crystal; space group; theory; density [g/cm³]; energy above competing phases [meV/atom]; cohesive energy [eV/atom]
YNbN₂; P6₃/mmc; DFT-r2SCAN; 7.16; 0; 6.68
GaTaW₈Se₃S₁₅; P3̄m1; DFT-r2SCAN; 6.69; 31; 5.37